DFT results

We ran PET-MAD-S 1.6+D3(BJ) (machine-learned potential) on Li2BaSrSb2 (P-3m1) and found that its bulk modulus B_0 is 34 GPa. We ran DFT (PBEsol) on Zr2Ge (P-62m) and found that its bulk modulus B_0 is 130 GPa. We ran SevenNet-0 (machine-learned potential) on AuPd4 (Immm) and found that its bulk modulus B_0 is 165 GPa. When Rb6Tl3AsP2 (C2) is calculated with r2SCAN meta-GGA, the bulk modulus B_0 is 16 GPa.